We ran HSE06 on r2SCAN geometries on a Zn atom (bonded to 4 O; 2.46 Å from the defect) at interstitial H (charge +1; as a hydroxyl; nearest metals Zn at 2.3 Å, Zn at 2.5 Å, Ga at 2.6 Å, Zn at 2.8 Å and Zn at 2.9 Å) in a-Ga-Zn-O (cation ratio Ga:Zn = 1:2) (remark: such values missed their lab check; a learned potential made the glass) and found that its ⁶⁷Zn quadrupole coupling constant (C_Q) is 26.8 MHz. We ran LAK on r2SCAN geometries on a Zn atom (bonded to 5 O; 3.63 Å from the defect) at an O vacancy (charge 0; the missing O was bonded to 1 In, 1 Ga and 1 Zn; nearest metals Ga at 1.4 Å, Zn at 1.6 Å, In at 2.1 Å, Zn at 3.3 Å and Zn at 3.4 Å) in amorphous InGaZnO_x (In/Ga/Zn molar ratio 5/1/3) (remark: such values missed their lab check; a learned potential made the glass) and found that its ⁶⁷Zn quadrupole coupling constant (C_Q) is 22.8 MHz. When a Zn atom (bonded to 4 O; 2.63 Å from the defect) at an O vacancy with one H 3.5 Å away (charge -1; as H on metal; the missing O was bonded to 1 In and 3 Zn; the metals nearest to the vacant site are In at 1.6 Å, Zn at 1.9 Å, Zn at 2.6 Å, Zn at 2.6 Å and Zn at 3.0 Å) in a-In-Zn-O (cation ratio In:Zn = 1:5) is calculated with LAK on r2SCAN geometries (remark: such values missed their lab check; a learned potential made the glass; metals trap two of the electrons, and in HSE06 such forms are almost never as stable as charge +1; includes a lasting rearrangement of the glass), the ⁶⁷Zn quadrupole coupling constant (C_Q) is 23.9 MHz. We ran r2SCAN on a Zn atom (bonded to 4 O; 3.96 Å from the defect) at an O vacancy (charge 0; the missing O was bonded to 1 Ga and 3 Zn; nearest metals Zn at 1.6 Å, Ga at 1.6 Å, Zn at 2.4 Å, Zn at 2.4 Å and Ga at 3.2 Å) in amorphous Ga-Zn oxide (Ga:Zn = 1:5) (remark: such values missed their lab check; a learned potential made the glass) and found that its ⁶⁷Zn quadrupole coupling constant (C_Q) is -13.2 MHz and its asymmetry parameter of the nuclear quadrupole interaction is 0.52. When a Zn atom (bonded to 4 O; 2.93 Å from the defect) at an O vacancy holding one H (charge -1; as H on metal; the missing O was bonded to 3 In; nearest metals In at 1.8 Å, In at 2.3 Å, In at 2.5 Å, Zn at 2.9 Å and Ga at 3.0 Å) in amorphous In-Ga-Zn oxide (In:Ga:Zn = 2:3:1) is calculated with HSE06 on r2SCAN geometries (remark: such values missed their lab check; a learned potential made the glass; metals trap two of the electrons, and in HSE06 such forms are almost never as stable as charge +1), the ⁶⁷Zn quadrupole coupling constant (C_Q) is 29.7 MHz. We ran HSE06 on r2SCAN geometries on a Zn atom (bonded to 4 O at 1.88 to 2.04 Å) in amorphous InGaZnO_x (In/Ga/Zn molar ratio 1/3/6) (no defects, quench #5) (remark: such values missed their lab check; a learned potential made the glass) and found that its ⁶⁷Zn quadrupole coupling constant (C_Q) is -21.4 MHz. We ran LAK on r2SCAN geometries on a Zn atom (bonded to 4 O; 3.18 Å from the defect) at interstitial H (charge -1; as a hydroxyl; nearest metals Zn at 2.3 Å, Zn at 2.4 Å, Zn at 2.7 Å, In at 2.7 Å and In at 3.0 Å) in a-In-Zn-O (cation ratio In:Zn = 2:1) (remark: such values missed their lab check; a learned potential made the glass; it may ionize in a larger cell; metals trap two of the electrons, and in HSE06 such forms are almost never as stable as charge +1) and found that its ⁶⁷Zn quadrupole coupling constant (C_Q) is 13.3 MHz. We ran r2SCAN on a Zn atom (bonded to 5 O at 1.90 to 2.33 Å) in amorphous InGaZnO_x (In/Ga/Zn molar ratio 3/2/1) (no defects, quench #6) (remark: such values missed their lab check; a learned potential made the glass) and found that its ⁶⁷Zn quadrupole coupling constant (C_Q) is 22.7 MHz and its asymmetry parameter of the nuclear quadrupole interaction is 0.78. When a Zn atom (bonded to 5 O; 3.29 Å from the defect) at interstitial H (charge -1; as a hydroxyl; nearest metals In at 2.5 Å, In at 2.6 Å, Zn at 2.6 Å, Zn at 2.7 Å and Zn at 2.7 Å) in amorphous In-Ga-Zn oxide (In:Ga:Zn = 3:1:2) is calculated with r2SCAN (remark: such values missed their lab check; a learned potential made the glass; metals trap two of the electrons, and in HSE06 such forms are almost never as stable as charge +1; includes a lasting rearrangement of the glass), the ⁶⁷Zn quadrupole coupling constant (C_Q) is 24.0 MHz and the asymmetry parameter of the nuclear quadrupole interaction is 0.44. We ran r2SCAN on a Zn atom (bonded to 4 O at 1.91 to 2.02 Å) in a-Ga-Zn-O (cation ratio Ga:Zn = 2:1) (no defects, quench #6) (remark: such values missed their lab check; a learned potential made the glass) and found that its ⁶⁷Zn quadrupole coupling constant (C_Q) is -14.9 MHz and its asymmetry parameter of the nuclear quadrupole interaction is 0.40. We ran HSE06 on r2SCAN geometries on a Zn atom (bonded to 5 O at 1.94 to 2.32 Å) in amorphous In-Zn oxide (In:Zn = 1:2) (defect-free, quenched sample 5) (remark: such values missed their lab check; a learned potential made the glass) and found that its ⁶⁷Zn quadrupole coupling constant (C_Q) is 27.5 MHz. When a Zn atom (bonded to 4 O at 1.93 to 2.00 Å) in a-In-Zn-O (cation ratio In:Zn = 1:1) (no defects, quench #7) is calculated with r2SCAN (remark: such values missed their lab check; a learned potential made the glass), the ⁶⁷Zn quadrupole coupling constant (C_Q) is 16.9 MHz and the asymmetry parameter of the nuclear quadrupole interaction is 0.45. When a Zn atom (bonded to 4 O; 2.76 Å from the defect) at interstitial H (charge -1; as a hydroxyl; nearest metals Zn at 2.3 Å, Zn at 2.4 Å, Zn at 2.5 Å, In at 2.5 Å and Zn at 2.8 Å) in amorphous In-Ga-Zn oxide (In:Ga:Zn = 5:1:6) is calculated with HSE06 on r2SCAN geometries (remark: such values missed their lab check; a learned potential made the glass; it may ionize in a larger cell; metals trap two of the electrons, and in HSE06 such forms are almost never as stable as charge +1), the ⁶⁷Zn quadrupole coupling constant (C_Q) is -15.2 MHz. We ran HSE06 on r2SCAN geometries on a Zn atom (bonded to 4 O; 3.37 Å from the defect) at an O vacancy (charge +2; the missing O was bonded to 2 Ga and 2 Zn; nearest metals Ga at 1.8 Å, Ga at 2.0 Å, Zn at 2.1 Å, Zn at 2.6 Å and Zn at 3.4 Å) in a-Ga-Zn-O (cation ratio Ga:Zn = 1:1) (remark: such values missed their lab check; a learned potential made the glass; the sign means little, as η is near 1) and found that its ⁶⁷Zn quadrupole coupling constant (C_Q) is -21.0 MHz. When a Zn atom (bonded to 4 O; 2.76 Å from the defect) at interstitial H (charge +1; as a hydroxyl; nearest metals Ga at 2.5 Å, Ga at 2.5 Å, Zn at 2.6 Å, In at 2.7 Å and In at 2.7 Å) in amorphous InGaZnO_x (In/Ga/Zn molar ratio 2/1/2) is calculated with HSE06 on r2SCAN geometries (remark: such values missed their lab check; a learned potential made the glass; includes a lasting rearrangement of the glass), the ⁶⁷Zn quadrupole coupling constant (C_Q) is 14.3 MHz. When a Zn atom (bonded to 5 O; 2.67 Å from the defect) at an O vacancy holding one H (charge -1; as H on metal; the missing O was bonded to 2 In and 1 Ga; nearest metals In at 2.0 Å, In at 2.1 Å, Ga at 2.1 Å, Zn at 2.7 Å and Zn at 3.2 Å) in amorphous InGaZnO_x (In/Ga/Zn molar ratio 2/1/1) is calculated with r2SCAN (remark: such values missed their lab check; a learned potential made the glass; it may ionize in a larger cell; metals trap two of the electrons, and in HSE06 such forms are almost never as stable as charge +1), the ⁶⁷Zn quadrupole coupling constant (C_Q) is -3.3 MHz and the asymmetry parameter of the nuclear quadrupole interaction is 0.75. We ran r2SCAN on a Zn atom (neighbours O at 1.87, 1.94, 1.97 and 2.03 Å; nearest metal Zn at 2.77 Å; 3.44 Å from the defect) at an O vacancy (charge +2; the missing O was bonded to 1 In and 3 Zn; nearest metals Zn at 1.9 Å, Zn at 2.1 Å, In at 2.5 Å, Zn at 2.6 Å and Zn at 3.1 Å) in amorphous InGaZnO_x (In/Ga/Zn molar ratio 2/1/3) (remark: such values missed their lab check; a learned potential made the glass) and found that its ⁶⁷Zn quadrupole coupling constant (C_Q) is -16.9 MHz and its asymmetry parameter of the nuclear quadrupole interaction is 0.33. We ran r2SCAN on a Zn atom (neighbours O at 1.95, 1.99, 2.03 and 2.05 Å; nearest metal Zn at 2.94 Å; 2.12 Å from the defect) at an O vacancy (charge +2; the missing O was bonded to 1 In and 4 Zn; nearest metals Zn at 2.0 Å, Zn at 2.1 Å, Zn at 2.3 Å, In at 2.4 Å and Zn at 3.0 Å) in amorphous In-Zn oxide (In:Zn = 1:3) (remark: such values missed their lab check; a learned potential made the glass; includes a lasting rearrangement of the glass) and found that its ⁶⁷Zn quadrupole coupling constant (C_Q) is 23.3 MHz and its asymmetry parameter of the nuclear quadrupole interaction is 0.51. When a Zn atom (bonded to 4 O; 3.82 Å from the defect) at an O vacancy holding two H (charge +2; as one H on metal and a hydroxyl; the missing O was bonded to 3 In and 1 Zn; nearest metals In at 2.1 Å, In at 2.3 Å, Zn at 2.3 Å, In at 2.6 Å and Ga at 3.3 Å) in amorphous InGaZnO_x (In/Ga/Zn molar ratio 4/1/1) is calculated with LAK on r2SCAN geometries (remark: such values missed their lab check; a learned potential made the glass), the ⁶⁷Zn quadrupole coupling constant (C_Q) is -29.0 MHz. When a Zn atom (bonded to 4 O; 2.85 Å from the defect) at an O vacancy holding two H (charge +2; as one H on metal and a hydroxyl; the missing O was bonded to 1 In, 1 Ga and 2 Zn; nearest metals Zn at 2.0 Å, Zn at 2.0 Å, In at 2.2 Å, Ga at 2.4 Å and Zn at 3.4 Å) in amorphous In-Ga-Zn oxide (In:Ga:Zn = 1:1:2) is calculated with HSE06 on r2SCAN geometries (remark: such values missed their lab check; a learned potential made the glass), the ⁶⁷Zn quadrupole coupling constant (C_Q) is 31.6 MHz. We ran r2SCAN on a Zn atom (bonded to 4 O; 2.53 Å from the defect) at interstitial H (charge +1; as a hydroxyl; nearest metals Ga at 2.3 Å, In at 2.5 Å, Zn at 2.5 Å, In at 2.8 Å and In at 3.4 Å) in am-InGaZnO4 (remark: such values missed their lab check; a learned potential made the glass; includes a lasting rearrangement of the glass) and found that its ⁶⁷Zn quadrupole coupling constant (C_Q) is -13.3 MHz and its asymmetry parameter of the nuclear quadrupole interaction is 0.74. We ran LAK on r2SCAN geometries on a Zn atom (bonded to 4 O; 3.28 Å from the defect) at interstitial H (charge -1; as H on metal; nearest metals In at 1.8 Å, Ga at 2.2 Å, Ga at 2.5 Å, Ga at 2.7 Å and In at 2.8 Å) in amorphous InGaZnO_x (In/Ga/Zn molar ratio 1/4/1) (remark: such values missed their lab check; a learned potential made the glass; usually not the lowest form at this charge; includes a lasting rearrangement of the glass) and found that its ⁶⁷Zn quadrupole coupling constant (C_Q) is -18.5 MHz. We ran HSE06 on r2SCAN geometries on a Zn atom (bonded to 4 O; 2.52 Å from the defect) at interstitial H (charge -1; as a hydroxyl; nearest metals Ga at 2.5 Å, Zn at 2.5 Å, Ga at 2.6 Å, Ga at 2.7 Å and Ga at 2.9 Å) in a-Ga-Zn-O (cation ratio Ga:Zn = 5:1) (remark: such values missed their lab check; a learned potential made the glass; metals trap two of the electrons) and found that its ⁶⁷Zn quadrupole coupling constant (C_Q) is 19.6 MHz. We ran HSE06 on r2SCAN geometries on a Zn atom (bonded to 4 O at 1.88 to 2.13 Å) in amorphous InGaZnO_x (In/Ga/Zn molar ratio 3/1/1) (no defects, quench #8) (remark: such values missed their lab check; a learned potential made the glass; the sign means little, as η is near 1) and found that its ⁶⁷Zn quadrupole coupling constant (C_Q) is 27.4 MHz. We ran r2SCAN on a Zn atom (bonded to 4 O at 1.99 to 2.14 Å) in amorphous InGaZnO_x (In/Ga/Zn molar ratio 1/2/1) (no defects, quench #5) (remark: such values missed their lab check; a learned potential made the glass) and found that its ⁶⁷Zn quadrupole coupling constant (C_Q) is -24.0 MHz and its asymmetry parameter of the nuclear quadrupole interaction is 0.60.